Calculated properties

Within ωB97M-V//ωB97X-D3(BJ), electron-impact ion-pair formation of Cd⁺ and O⁻ from gas-phase CdO (remark: not checked against measurements; spin-contaminated; the neutral has a lower form) is found to have a thermochemical reaction threshold ΔE(0 K) of 8.16 eV.
Within ωB97M-V//ωB97X-D3(BJ), the gas-phase electron–HfH₂Cl collision process yielding the HfH₂⁺ fragment ion, a neutral Cl atom and 2 free electrons (remark: not checked against measurements) is found to have a thermochemical reaction threshold ΔE(0 K) of 12.47 eV.
Within PBE0-D3(BJ)//ωB97X-D3(BJ), the gas-phase dissociative electron attachment e⁻ + BMe(NEt2) → B(NEt2) + CH3⁻ (remark: not checked against measurements) is found to have a thermochemical reaction threshold ΔE(0 K) of 3.21 eV.
the gas-phase dissociative electron attachment e⁻ + NMe2 → MeN=CH2 + H⁻ (parent molecule: dimethylaminyl radical) was studied in r2SCAN-D4//ωB97X-D3(BJ) (remark: not checked against measurements), where its thermochemical reaction threshold ΔE(0 K) equals 0.97 eV.
Within ωB97M-V//ωB97X-D3(BJ), the electron-induced loss of a singly charged fluorine cation from gas-phase C₂H₅F leaving neutral C₂H₅ and 2 free electrons (parent molecule: fluoroethane) is found to have a thermochemical reaction threshold ΔE(0 K) of 22.26 eV.
Within ωB97M-V//ωB97X-D3(BJ), the gas-phase ion-pair formation e⁻ + Se2 → Se⁺ + Se⁻ + e⁻ (parent molecule: diselenium) (remark: not checked against measurements) is found to have a thermochemical reaction threshold ΔE(0 K) of 10.88 eV.
Within CCSD(T)//ωB97X-D3(BJ), the gas-phase ion-pair formation e⁻ + AlEt2 → AlEt⁺ + C2H5⁻ + e⁻ (remark: not checked against measurements) is found to have a thermochemical reaction threshold ΔE(0 K) of 9.42 eV.
the electron-induced loss of a singly charged fluorine cation from gas-phase OsO₂F₂ leaving neutral OsO₂F and 2 free electrons was studied in ωB97M-V//ωB97X-D3(BJ) (remark: not checked against measurements), where its thermochemical reaction threshold ΔE(0 K) equals 20.79 eV.